First-principles data

In4Sb2S9 (space group P21/m) was studied in r2SCAN, where its magnetic moment per atom equals 0.00 μB per atom.